According to DFT-LDA, Ag substituting for Cu in CuAl7 [Fm-3m] (12.5% Ag) (remark: doubtful: the k-mesh, or the interpolation on it, may be too coarse) has a D(E) averaged from about 0.4 eV below to about 0.4 eV above EF of 0.366 states/eV per atom.

According to rev-vdW-DF2, a (11-20)-oriented CGe6Si surface [R3m, #160] (3.8 Å thick) has an ionization potential (IP) of 4.6 eV.

According to r2SCAN+rVV10, D0c AlPt3 has a D(E) averaged from about 0.4 eV below to about 0.4 eV above EF of 0.472 states/eV per atom.

At the DD-RSH-CAM level, a neutral Ge-site vacancy in Br3GeIn [P-1, #2] (30-atom supercell) shows a theoretical largest eigenvalue gap in the neighborhood of the Fermi level of 2.192 eV and a theoretical E_LUMO − E_HOMO of 2.192 eV.

At the DFT (PBEsol) level, a neutral Ga vacancy (site 1 of 3) in Ga3Al5P8 [R3m] (48-atom cell, from the pure elements) shows a formation energy E_f of 4.5 eV.

According to DFT (PBEsol), a (110)-oriented FeZn surface [P4/mmm, #123] (8.9 Å thick) has a D(E) averaged from about 0.2 eV below to about 0.2 eV above EF of 0.492 states/eV per atom, a spin polarization near the Fermi level of -26.02 % and a highest spin magnetic moment among all atomic sites of 2.469 μB.

According to r2SCAN+D3(BJ)-ATM, a (110)-oriented Sc4Zr5 surface [I4/mmm, #139] (20.2 Å thick) has a D(E) averaged from about 0.2 eV below to about 0.2 eV above EF of 1.376 states/eV per atom.

According to hybrid DFT (HSE06), a neutral O-site vacancy (next to 2 Fe) in Ba3Fe2O9Pb [P-3m1, #164] (30-atom supercell) has a D(E) averaged from about 0.4 eV below to about 0.4 eV above EF of 0.048 states/eV per atom, a spin polarization near the Fermi level of 99.97 %, a total magnetization of the cell of 18 μB and a highest spin magnetic moment among all atomic sites of 3.848 μB.

According to DFT (PBEsol), a Cd substitutional on Zn in CMn3Zn [Pm-3m, #221] (1/7 substitution) has a substitution energy of 0.5 eV.

According to r2SCAN+rVV10, a (11-20)-oriented AlB2-type B2Cr surface (7.4 Å thick) (remark: doubtful: it includes the strain energy of another functional's geometry) has a surface energy per unit area of 3.3 J/m2.

At the DFT (r2SCAN) level, a (11-20)-oriented F6LiSrZn surface [P312, #149] (10.3 Å thick) shows a D(E) averaged from about 0.2 eV below to about 0.2 eV above EF of 0.919 states/eV per atom.

At the AM05 level, a neutral N interstitial in MgHf3Pd4 [P4/mmm] (32-atom cell) shows a D(E) averaged from about 0.4 eV below to about 0.4 eV above EF of 0.757 states/eV per atom.

At the hybrid DFT (HSE06) level, a (110)-oriented Li8Pb3 surface [C2/m, #12] (8.1 Å thick) shows a D(E) averaged from about 0.2 eV below to about 0.2 eV above EF of 0.359 states/eV per atom.

According to r2SCAN+rVV10, MnS4Ti [P2/m, #10] has a magnetization M of 0.5 μB per atom.

At the AM05 level, a K substitutional on Sr in perovskite HfS3Sr (1/8 substitution) (remark: doubtful: it includes the strain energy of another functional's geometry) shows a substitution energy of 3.4 eV.

At the DFT (r2SCAN) level, Ni9ZnSb2 [P4/mmm] shows a lattice parameter a of 3.657 Å and a length of lattice vector c of 10.80 Å.